With r2SCAN + Landauer transport, we obtain for the Σ27 (115)[1-10] symmetric tilt grain boundary in CsCl-type RuAl (remark: this method missed its lab check on pure metals' clean boundaries; may not be converged) a spin-up channel area-specific resistance of 1.64 fΩ m² and a specific resistance for spin-down electrons of 1.49 fΩ m².
Calculations on Mn at the Σ11 (113)[1-10] symmetric tilt grain boundary in fcc Rh (substituting for Rh, 1.19 solute atoms per nm²) with PBEsol + Landauer transport (remark: the same calculation in r2SCAN missed its lab check on pure metals' clean boundaries; what a magnetic solute adds depends strongly on the functional; may not be converged) yield a spin-up channel area-specific resistance of 0.430 fΩ m² and a specific resistance for spin-down electrons of 0.490 fΩ m².
Calculations on the fcc-Ir(111)/B20-CoSi(001) interface (from bottom to top, interface supercell of 15:5 surface cells, strain no more than 1%, close-packed rows 3° off those of the crystal before) with PBEsol + Landauer transport (remark: the same calculation in r2SCAN missed its lab check on sharp joins of pure metals; an idealized interface; sensitive to the cell, as the crystal has few channels; its magnetic state is unsure) yield a spin-up channel area-specific resistance of 33.5 fΩ m² and a specific resistance for spin-down electrons of 33.5 fΩ m².
With PBEsol + Landauer transport, we obtain for Mn at the Σ9 (221)[1-10] symmetric tilt grain boundary in fcc Ir (substituting for Ir, 1.13 solute atoms per nm²) (remark: the same calculation in r2SCAN missed its lab check on pure metals' clean boundaries; what a magnetic solute adds depends strongly on the functional; may not be converged) a spin-up channel area-specific resistance of 1.24 fΩ m² and a specific resistance for spin-down electrons of 1.35 fΩ m².